Q: What does DFT-r2SCAN give for N substituting for P (site 1 of 4) in Ga5AlP4As2 (Pm) (1 in 8)?
A: The lattice constant a is 6.680 Å, the lattice parameter b is 3.857 Å, the c is 9.414 Å, the ⟨dNN⟩ (dopant site, 4-fold coordination) is 2.083 Å and the per-atom volume change ΔV/V0 is -4.176 %.

Q: What does DFT-PBEsol give for N3PSi4 (C2/m)?
A: The lowest photon energy hν with α ≥ 10 μm⁻¹ is 1.671 eV, the reflectivity R(λ = 589 nm) is 29.52 %, the refractive index at a wavelength of 589 nm is 3.112, the extinction coefficient κ (λ = 589 nm) is 0.869, the refractive index at a wavelength of 193 nm is 2.517 and the extinction coefficient κ (λ = 193 nm) is 1.777.

Q: What does LDA (VWN) give for a slab cut parallel to the (0001) plane of NbRu3 (thickness ~9 Å, Pt replacing the outermost Ru atoms) (remark: doubtful)?
A: The density of states within about 0.2 eV of the Fermi energy is 0.722 states/eV per atom.

Task: estimate the SevenNet-l3i5 (machine-learned potential) result for AgCo2Cu (P3m1).
Answer: Hill shear modulus 45.98 GPa, E_VRH 125.7 GPa, stiffness matrix element C11 238.8 GPa, stiffness matrix element C12 151.0 GPa, stiffness matrix element C13 92.83 GPa and stiffness matrix element C33 264.4 GPa

Q: What does GW (G0W0@r2SCAN) give for Al2As3Ga3PSb (C2)?
A: The calculated electronic band gap is 1.60 eV.

Task: estimate the DFT-HSE06 result for Br5CsRb4 (Immm).
Answer: mean atomic volume 43.9 Å3/atom

Q: What does DFT-r2SCAN give for the neutral point defect Va(Nb) in a sheet of NbS6Sn2 (36-atom host supercell)?
A: The thickness excluding van der Waals radii is 3.021 Å, the average nearest-neighbor outward relaxation at the defect site is 0.240 Å and the largest host-atom relaxation distance is 0.249 Å.

Q: What does DFT-PBEsol give for a neutral Pt vacancy (site 1 of 3) in IrPt3Ge4 (Pm) (32-atom cell, from the pure elements)?
A: The formation enthalpy is 1.31 eV.

Q: What does GAM give for InGa3P3Sb (Pm)?
A: The mean atomic volume is 24.8 Å3/atom.

Task: estimate the DFT-HSE06 result for the (110) surface of WMn2Ga (Fm-3m) (4.1 Å film) (remark: doubtful: the cells may be in different spin or electronic states, so their differences needn't come from the stated change).
Answer: magnetic moment per atom 1.27 μ_B/atom

Q: What does MACE-MPA-0 (machine-learned potential) give for Cu substituting for Hg in CdHgS2 (R3m) (1 in 7)?
A: The energy of substitution is 0.05 eV.

Q: What does vdW-DF give for the point defect Zr(Bi) in BiO2Y2 (I4/mmm) (1 in every 5 substituted) (remark: doubtful: it includes the strain energy of another functional's geometry)?
A: The energy of substitution is 2.43 eV.